Computed values

gas-phase dissociation MnEt(CO)4 → Mn(CO)4 + C2H5 | B2GP-PLYP-D3(BJ)//ωB97X-D3(BJ) (remark: not checked against measurements; a ground state's spin is unsure; spin-contaminated) | BDE at 0 K: 3.23 eV
gas-phase dissociation La(iPr-fmd)3 → La(iPr-fmd)2 + iPr-fmd, iPr-fmd: N,N'-diisopropylformamidinato | r²SCAN-D4//ωB97X-D3(BJ) (remark: not checked against measurements) | BDE at 0 K: 4.66 eV
reaction AuCl(PF₃)(g) → AuCl(g) + PF₃(g) | CCSD(T)//ωB97X-D3(BJ) (remark: not checked against measurements) | BDE at 0 K: 2.37 eV
the gas-phase dissociation Nb(SiH3)F4 → Nb(SiH3)F3 + F | CCSD(T)//ωB97X-D3(BJ) (remark: not checked against measurements) | BDE at 0 K: 5.28 eV
gas-phase dissociation IrCp(OH2) → IrCp + H2O | CCSD(T)//ωB97X-D3(BJ) (remark: not checked against measurements; a ground state's spin is unsure) | BDE at 0 K: 0.92 eV
the gas-phase dissociation IrCp(NCMe) → IrCp + MeCN, NCMe: acetonitrile | r²SCAN-D4//ωB97X-D3(BJ) (remark: not checked against measurements) | BDE at 0 K: 3.20 eV
gas-phase dissociation Fe(chd)(CO)3 → Fe(CO)3 + chd, chd: 1,3-cyclohexadiene | PBE0-D3(BJ)//ωB97X-D3(BJ) (remark: not checked against measurements; the double hybrid and the other functionals disagree) | BDE at 0 K: 2.33 eV
Mg(NiPr₂) + H channel of gas-phase MgH(NiPr₂) dissociation | CCSD(T)//ωB97X-D3(BJ) (remark: not checked against measurements) | BDE at 0 K: 3.03 eV